- Sr2ZrSnO6 [I4/m], -1% biaxial strain in the (110) plane: DFT-PBE (remark: doubtful) CBM effective mass 0.48 m0
- Mg5ZnS6 [#12], +1% uniaxial deformation along [100]: DFT (r2SCAN) CBM effective mass 0.42 m0
- GaAl2BN4 [Pmm2], at 4 GPa: rev-vdW-DF2 CBM effective mass 0.32 m0
- In3P2As [#119]: MS2 CBM effective mass 0.06 m0